DFT results

At the PET-MAD-S 1.6 (machine-learned potential) level, AgBiCs₂ (Cmcm, No. 63) shows an average volume per atom of 43.9 A^3/atom.